Within r2SCAN molecular dynamics, one impact of a neutral 8 eV He atom on bare W(100) (incident along the normal, on a line that passes 1.45 Å from W at the top and 1.35 Å from W 1.5 Å below the top, slab at 0 K, at the moment of the greatest force on the projectile) (remark: one trajectory, not a mean) is found to have a force on the projectile of 6.7 eV/Å, a distance from the projectile to the nearest W atom of 1.56 Å, a depth of the projectile (below the host's highest atom, negative above it) of -0.46 Å and a kinetic energy of the projectile of 4.80 eV.
Within r2SCAN molecular dynamics, one impact of a neutral 6.8 eV Xe atom on pristine Pt(111) (configuration of maximum force on the projectile, approach at 30° from perpendicular, extrapolated incoming path passing two first-layer Pt atoms at 2.00 and 1.15 Å, target temperature 0 K) (remark: one trajectory, not a mean) is found to have a force on the projectile of 10.1 eV/Å, a distance from the projectile to the nearest Pt atom of 2.22 Å, a depth of the projectile (below the host's highest atom, negative above it) of -1.63 Å and a kinetic energy of the projectile of 1.86 eV.